{"compound": "Rb2PdH3", "space_group": "Immm", "method": "r2SCAN+rVV10, from the optical spectrum", "intraband plasma frequency [eV]": 3.28}
{"compound": "TeOF2", "space_group": "P41", "method": "DFT (r2SCAN)", "volumetric mass density [g/cm3]": 4.90, "energy above the convex hull of competing phases [meV atom⁻¹]": -8, "atomization energy per atom [eV atom⁻¹]": 3.54}